Calculated properties

revPBE predicts that TiMn2 (P63/mmc) (+2% biaxial strain in the (0001) plane) has a density of states within about 0.4 eV of the Fermi level of 1.373 states/eV per atom.
r2SCAN+rVV10 predicts that Hf2WMo3N6 (P3m1) (-1.6% uniaxial strain along [0001]) has a density of states within about 0.4 eV of the Fermi level of 0.390 states/eV per atom.
DFT (LDA) predicts that W5MoN6 (P-6m2) (at 10 GPa) has a density of states within about 0.4 eV of the Fermi level of 0.479 states/eV per atom.
DFT (r2SCAN) gives Si7C6Ge (Cm) (at 8 GPa) a density of states within about 0.4 eV of the Fermi level of 0.143 states/eV per atom.
r2SCAN+rVV10 gives TaWS2Se2 (P3m1) a density of states within about 0.4 eV of the Fermi level of 0.319 states/eV per atom.
DFT-PBE gives MnZn3 (P4/mmm) (-0.8% biaxial strain in the (001) plane) a density of states within about 0.4 eV of the Fermi level of 0.424 states/eV per atom and a largest spin moment on one atom of 2.637 μB. Measurements on unstrained MnZn3 (α) find an ordered moment of 2.5 μB (for Mn, neutron diffraction).
DFT-PBE gives La2Ni8AlGa (P-6m2) (remark: doubtful: the average over energy may be far from the value at the Fermi level itself, and can even change the other way) a density of states within about 0.4 eV of the Fermi level of 0.678 states/eV per atom.
PBE+D3(BJ) predicts that Mo3VS8 (Imm2) (+0.5% uniaxial strain along [001]) has a density of states within about 0.4 eV of the Fermi level of 0.243 states/eV per atom, an energy relative to the unstrained cell of 0.252 meV/atom and a uniaxial stress, positive in tension of 1.033 GPa.
DFT-PBE predicts that In6PAs2Sb3 (Cm) (+1% biaxial strain in the (100) plane, other dimensions held) has a density of states within about 0.4 eV of the Fermi level of 0.444 states/eV per atom, an energy relative to the unstrained cell of 0.859 meV/atom and a mean in-plane stress, positive in tension of 0.890 GPa.
DFT (r2SCAN) gives Hf3ZrTi2N6 (C2/m) a density of states within about 0.4 eV of the Fermi level of 0.378 states/eV per atom.
DFT-PBEsol predicts that Sn3Ta3C4Ge2 (P3m1) has a density of states within about 0.4 eV of the Fermi level of 0.479 states/eV per atom.
DFT (r2SCAN) gives Ru3RhCo2Al6 (Cmmm) (+0.8% biaxial strain in the (001) plane) a density of states within about 0.4 eV of the Fermi level of 0.517 states/eV per atom, an energy relative to the unstrained cell of 2.039 meV/atom and a mean in-plane stress, positive in tension of 3.309 GPa.
DFT-PBEsol gives MnFe2PtPd8 (Pmm2) a density of states within about 0.4 eV of the Fermi level of 0.868 states/eV per atom, a spin polarisation near the Fermi level of -26.68 % and a largest spin moment on one atom of 3.823 μB.
WC gives orthorhombic LaTiO3 (Pnma) (+0.75% biaxial strain in the (001) plane) (remark: doubtful: the average over energy may be far from the value at the Fermi level itself, and can even change the other way) a density of states within about 0.4 eV of the Fermi level of 0.430 states/eV per atom.
MS2 predicts that TaMo3S5Te3 (Pm) (+2.4% uniaxial strain along [100], other dimensions held) has a density of states within about 0.4 eV of the Fermi level of 0.302 states/eV per atom.
RPBE gives HfZr3Se8 (C2/m) (+5.4% shear strain between [100] and [010]) a density of states within about 0.4 eV of the Fermi level of 0.294 states/eV per atom.
DFT-PBE predicts that CaMg9Co2 (P6/mmm) (+0.8% uniaxial strain along [1-100]) has a density of states within about 0.4 eV of the Fermi level of 0.769 states/eV per atom, an energy relative to the unstrained cell of 0.357 meV/atom and a uniaxial stress, positive in tension of 0.231 GPa.
r2SCAN+rVV10 gives TaW3Te8 (Imm2) (remark: doubtful) a density of states within about 0.4 eV of the Fermi level of 0.268 states/eV per atom.
DFT (r2SCAN) gives Ru2PtAg (P3m1) (+3% biaxial strain in the (0001) plane, other dimensions held) a density of states within about 0.4 eV of the Fermi level of 0.729 states/eV per atom and a mean in-plane stress, positive in tension of 14.58 GPa.
r2SCAN+SOC gives ThCoGa4 (Cmcm) (-1.5% uniaxial strain along [001]) (remark: doubtful: the k-mesh, or the interpolation on it, may be too coarse) a density of states within about 0.4 eV of the Fermi level of 0.381 states/eV per atom.
DFT-PBE gives Se2MoO9 (Cmmm) (remark: doubtful) a density of states within about 0.4 eV of the Fermi level of 0.294 states/eV per atom.
DFT (r2SCAN) predicts that Hf3Ta3Al6C10 (P-3m1) has a density of states within about 0.4 eV of the Fermi level of 0.163 states/eV per atom.
RPBE predicts that Na2LiNi3O6 (P-1) has a density of states within about 0.4 eV of the Fermi level of 0.299 states/eV per atom, a spin polarisation near the Fermi level of 82.06 % and a largest spin moment on one atom of 0.762 μB.
DFT (LDA) predicts that HfNbO4 (P21/c) (remark: doubtful) has a density of states within about 0.4 eV of the Fermi level of 0.506 states/eV per atom.